First-principles data

Q: What does HSE06 give for K2LiSb (F-43m)?
A: The lowest ω_opt(Γ) (< 0 if imaginary) is 89.03 cm-1.

Q: What does SOGGA give for Pt2AgAu (P2/m) (-1% isotropic strain within the (001) plane)?
A: The lowest ω_opt(Γ) (< 0 if imaginary) is 72.05 cm-1.

Task: estimate the rVV10 result for alpha-GaTe.
Answer: lowest ω_opt(Γ) (< 0 if imaginary) 38.68 cm-1

Q: What does r²SCAN give for ordered Mg0.25Cd0.5Zn0.25Se (Pm) (at a pressure of 0.5 GPa)?
A: The lowest ω_opt(Γ) (< 0 if imaginary) is 33.20 cm-1, the average electronic part of the relative permittivity is 5.718 and the zero-frequency electronic refractive index (directional average) is 2.391.

Q: What does PET-OMAD-S (machine-learned potential) give for La3GeS2 (P-3m1)?
A: The lowest ω_opt(Γ) (< 0 if imaginary) is 76.59 cm-1.

Task: estimate the r2SCAN+rVV10 result for TaGaSeCl4 (C2) (-3% uniaxial strain along [100]).
Answer: lowest ω_opt(Γ) (< 0 if imaginary) -27.19 cm-1

Q: What does r²SCAN give for ordered Ca2AsCl0.5I0.5 (R-3m)?
A: The lowest ω_opt(Γ) (< 0 if imaginary) is 42.87 cm-1, the average electronic part of the relative permittivity is 5.395, the zero-frequency electronic refractive index (directional average) is 2.323 and the birefringence (ne − no) is -0.167.

Task: estimate the WC result for delafossite AgInO2 ([11-20] axis strained uniaxially by -1%).
Answer: lowest ω_opt(Γ) (< 0 if imaginary) 73.04 cm-1

Task: estimate the EAM (force field) result for MoNi4 (R-3m).
Answer: lowest ω_opt(Γ) (< 0 if imaginary) 43.48 cm-1

Q: What does r²SCAN give for ordered Ga0.5Al0.5P0.5Sb0.5 (Pmm2)?
A: The lowest ω_opt(Γ) (< 0 if imaginary) is 83.65 cm-1, the lattice thermal conductivity at 300 K, averaged over x, y and z is 30.56 W/mK and the average κL at 300 K (isotopically pure) is 31.47 W/mK.

Q: What does WC give for Cd2GeSe4 (I-4)?
A: The lowest ω_opt(Γ) (< 0 if imaginary) is 51.48 cm-1.

Task: estimate the PBEsol result for Y2NiZnSi2 (Pmm2) (at 2.5 GPa) (remark: doubtful: it relaxed to a cell whose proportions differ from the given one's by over 8%).
Answer: lowest ω_opt(Γ) (< 0 if imaginary) 115.0 cm-1

Task: estimate the r²SCAN result for CsRbHOBr (Cm).
Answer: lowest ω_opt(Γ) (< 0 if imaginary) 26.94 cm-1, average electronic part of the relative permittivity 2.445 and zero-frequency electronic refractive index (directional average) 1.564

Q: What does PET-OMAD-S (machine-learned potential) give for CaAl2Si2O8 (P-3)?
A: The lowest ω_opt(Γ) (< 0 if imaginary) is 120.5 cm-1, the lattice thermal conductivity at 300 K, averaged over x, y and z is 8.347 W/mK, the phonon thermal conductivity κph in the plane normal to c at 300 K is 9.497 W/mK, the lattice thermal conductivity in the c direction at 300 K is 6.046 W/mK and the average κL at 300 K (isotopically pure) is 8.380 W/mK.
Measurements on CaAl2Si2O8 (anorthite, P-1) find a thermal conductivity of 1.69 W/(m K) (293 K) and a thermal conductivity of 1.68 W/(m K) (295 K).

Task: estimate the rev-vdW-DF2 result for MoPt2 (I4/mmm).
Answer: lowest ω_opt(Γ) (< 0 if imaginary) 92.26 cm-1

Task: estimate the optPBE-vdW result for TaSe2 (R-3m).
Answer: lowest ω_opt(Γ) (< 0 if imaginary) 138.2 cm-1

Task: estimate the PET-OMat-S (machine-learned potential) result for Ca4Pd4LiZn (C2/m).
Answer: lowest ω_opt(Γ) (< 0 if imaginary) 70.05 cm-1

Task: estimate the PET-MAD-S 1.6+D3(BJ) (machine-learned potential) result for LaFBr2 (P6_3/mmc) (uniaxial [11-20] strain of +1.5%, laterally clamped).
Answer: lowest ω_opt(Γ) (< 0 if imaginary) 18.55 cm-1

Task: estimate the r²SCAN result for NbGa (Cmcm) (ε_biax = -1.5% in the (010) plane, all other strains zero).
Answer: lowest ω_opt(Γ) (< 0 if imaginary) 98.40 cm-1

Task: estimate the HISS result for ZrRuRhGa (F-43m).
Answer: lowest ω_opt(Γ) (< 0 if imaginary) 188.2 cm-1

Q: What does rigid-ion Morse (force field) give for MgSc2GeO6 (P-3m1)?
A: The lowest ω_opt(Γ) (< 0 if imaginary) is -53.32 cm-1.

Task: estimate the PET-MAD-S 1.6 (machine-learned potential) result for Ba3PtO4 (I4/mmm).
Answer: lowest ω_opt(Γ) (< 0 if imaginary) -29.31 cm-1

Q: What does HSE06 give for V5Ga (Cmmm) (constrained to the V5Si lattice)?
A: The lowest ω_opt(Γ) (< 0 if imaginary) is 144.4 cm-1.

Task: estimate the PET-OMAD-S (machine-learned potential) result for SrIrGe2 (R-3m) (+0.75% isotropic strain within the (0001) plane).
Answer: lowest ω_opt(Γ) (< 0 if imaginary) 70.10 cm-1

Task: estimate the PET-MAD-S 1.6 (machine-learned potential) result for YRh2NiB (P4/mmm) (uniaxial [100] strain of +2%, laterally clamped).
Answer: lowest ω_opt(Γ) (< 0 if imaginary) 59.01 cm-1

Q: What does r2SCAN+D4 give for ordered Ba0.8Sr0.2O (I4/m) (applied [110]–[001] shear of +3.38%)?
A: The lowest ω_opt(Γ) (< 0 if imaginary) is 74.93 cm-1, the average electronic part of the relative permittivity is 3.840 and the zero-frequency electronic refractive index (directional average) is 1.960.

Task: estimate the PBEsol result for LiRhF4 (Cmmm) ([010] axis strained uniaxially by +2.4%).
Answer: lowest ω_opt(Γ) (< 0 if imaginary) 61.02 cm-1

Task: estimate the r²SCAN result for Sc4S3O4 (Amm2).
Answer: lowest ω_opt(Γ) (< 0 if imaginary) 80.78 cm-1, average electronic part of the relative permittivity 7.016 and zero-frequency electronic refractive index (directional average) 2.649

Q: What does PET-OMat-S (machine-learned potential) give for LuCr2Si2 (I4/mmm)?
A: The lowest ω_opt(Γ) (< 0 if imaginary) is 58.18 cm-1.

Task: estimate the PBEsol result for ordered Mg0.5Cd0.5Se0.5S0.5 (Pmm2) (ε_biax = -2.25% in the (001) plane, all other strains zero).
Answer: lowest ω_opt(Γ) (< 0 if imaginary) 39.24 cm-1

Q: What does PBEsol give for TiNi2As2 (P-3m1)?
A: The lowest ω_opt(Γ) (< 0 if imaginary) is 96.26 cm-1, the basal-plane ρe-ph at 300 K is 44.54 micro-ohm cm, the phonon-limited electrical resistivity ρc at 300 K is 40.23 micro-ohm cm, the total EPC strength λ is 0.949 and the average distance an electron travels between collisions at 300 K is 2.144 nm.

Task: estimate the HISS+SOC result for Cs2SnCl2I2 (I4/mmm) (+0.8% biaxial strain in the (100) plane).
Answer: lowest ω_opt(Γ) (< 0 if imaginary) -107.6 cm-1